DFT-PBEsol gives SrSO4 (I41/amd) a bulk modulus B of 69 GPa. As measured, SrSO4 (celestite, Pnma) has a bulk modulus of 81.8 GPa (single crystal, 298 K, adiabatic).